Calculated properties

[r2SCAN+rVV10] AgTiO(AsO4) (space group Pna21), (101) surface (remark: may be polar): surface energy = 1.01 J/m²
[r2SCAN+U] V4Nb2O9 (space group P3c1): net moment = 0.00 μB per atom
[DFT-HSE06] AgMg2InTe4 (space group I-42m): computed band gap = 2.06 eV
[DFT-r2SCAN] MnReB2 (space group Amm2): volume = 9.3 Å³ per atom
[DFT-r2SCAN] Re6La4O19 (space group I23), wavelength: 633, thickness: 10: reflectance at 633 nm = 19 %, plasmonic quality −ε1/ε2 at 633 nm = 0.00, lightness L* = 43, redness a* = 17, yellowness b* = -9, chroma C* = 19
[DD-r2SCANH with spin-orbit coupling] Ti2Bi2O7 (space group I-42d): excess of the least direct gap over the band gap by DD-r2SCANH = 0.05 eV
[Boltzmann equation in PET-MAD, on a structure that the potential relaxed and DFT didn't] IrRhMgS4 (space group Imma), temperature: 300: mean lattice thermal conductivity at 300 K by the Boltzmann equation in a learned potential = 19.26 W/(m K), lattice thermal conductivity in its best direction at 300 K by the Boltzmann equation in a learned potential = 20.60 W/(m K), lattice thermal conductivity in its worst direction at 300 K by the Boltzmann equation in a learned potential = 18.44 W/(m K), ratio of the best direction's lattice thermal conductivity to the worst's at 300 K by the Boltzmann equation in a learned potential = 1.12, mean lattice thermal conductivity with one isotope of each element at 300 K by the Boltzmann equation in a learned potential = 19.44 W/(m K), mean width of the phonons, as a share of their frequency, at 300 K by the Boltzmann equation in a learned potential = 0.46 %
[DFT-r2SCAN] ReNa4O5 (space group P-1): bulk modulus = 71 GPa
[r2SCAN+rVV10] Bi2Te (space group P-3m1): net moment = 0.00 μB per atom
[r2SCAN+rVV10] LiLuMg2Cd4Te8 (space group P-3m1): net moment = 0.00 μB per atom
[r2SCAN, from the Fermi surface] Ag3Hg2In (space group P2/c): mean plasma frequency = 7.30 eV
[DFT-r2SCAN] Mg2Si5As8 (space group P-4): shear modulus = 27 GPa, Young's modulus = 70 GPa